Computed values

compound, symmetry, functional, remark, formation energy [eV per atom], expt.
AlAuScLi, No. 216, LDA, doubtful: it includes the strain energy of another functional's geometry, -0.74, -
CoLaC2, No. 38, PBEsol, -, -0.32, -
Pd2Pt2La4As3P, No. 44, PBEsol, -, -1.30, -
VO2, No. 87, r2SCAN, -, -2.57, VO2 (α): formation enthalpy -713.7 kJ/mol (298 K)
FeSbS, P21/c, MACE-MPA-0 (machine-learned potential), -, -0.37, -
Al7Cu3Ni4, No. 38, r2SCAN, -, -0.50, -
Rh3Hf2Y, No. 123, r2SCAN, -, -0.92, -
InAlPo2, I4/mcm, PET-MAD-S 1.6 (machine-learned potential), -, -0.26, -
Al3Pt4Sc, No. 166, HSE06, doubtful: it includes the strain energy of another functional's geometry, -1.23, -
Rh2Sn, Pnma, PET-MAD-S 1.6 (machine-learned potential), -, -0.38, -
PbCd3Se2Te2, Amm2, MS-PBEl, doubtful: it includes the strain energy of another functional's geometry, -0.43, -
ZnMg5Be2S8, No. 5, HSE06, -, -1.34, -